Calculated properties

With EAM (force field), we obtain for Co4Ni in Immm, #71 (remark: without LO-TO splitting) a top optical phonon of 301 cm-1.

Calculations on molybdenum monoarsenide (MoAs) in P-6m2, #187 with DFT-LDA (remark: without LO-TO splitting) yield a top optical phonon of 304 cm-1.

Calculations on In2GaAlSb4 in I-4, #82 with DFT-LDA (remark: without LO-TO splitting) yield a top optical phonon of 314 cm-1.

With r2SCAN meta-GGA, we obtain for RbInPH in P63mc, #186 (remark: without LO-TO splitting) a top optical phonon of 1525 cm-1.

Calculations on Ca2Au in Cmce, #64 (+1% [100] uniaxial strain, lateral dimensions fixed) with r2SCAN meta-GGA (remark: without LO-TO splitting) yield a top optical phonon of 173 cm-1.

With GGA-PBEsol, we obtain for Sn7C in P-43m, #215 (shear strain of +4.5% between the [001] and [110] directions) (remark: without LO-TO splitting) a top optical phonon of 445 cm-1.

Calculations on ThOHBr in R-3m with rVV10 (remark: without LO-TO splitting) yield a top optical phonon of 1252 cm-1.

Calculations on ordered InAs0.75Sb0.25 in R3m, #160 ((0001) in-plane biaxial strain of -1.5%) with DFT-LDA (remark: without LO-TO splitting) yield a top optical phonon of 225 cm-1.

With HSE06 hybrid DFT, we obtain for TaRhCo in P63/mmc (+1.5% biaxial strain in the (0001) plane) (remark: without LO-TO splitting) a top optical phonon of 261 cm-1.

Calculations on Ta5W in P4/mmm with GGA-PBEsol (remark: without LO-TO splitting) yield a top optical phonon of 181 cm-1.

With r2SCAN meta-GGA, we obtain for LaCu4In in F-43m, #216 ((001) in-plane biaxial strain of -1%) (remark: without LO-TO splitting) a top optical phonon of 220 cm-1.

With MACE-MPA-0 (machine-learned potential), we obtain for WPtAu in P4/nmm, #129 (remark: without LO-TO splitting) a top optical phonon of 163 cm-1.

With r2SCAN meta-GGA, we obtain for CoBi2O6 in P-31m, #162 (+1.6% uniaxial deformation along [0001]) (remark: without LO-TO splitting) a top optical phonon of 510 cm-1.

Calculations on Ta2NbMoP4 in Pmm2 with GGA-PBEsol (remark: without LO-TO splitting) yield a top optical phonon of 411 cm-1.

Calculations on CdBiO2I in I4mm, #107 with HSE06 hybrid DFT (remark: without LO-TO splitting) yield a top optical phonon of 452 cm-1.

With PET-OMat-S (machine-learned potential), we obtain for HfZrCN in Pmm2, #25 (remark: without LO-TO splitting) a top optical phonon of 646 cm-1.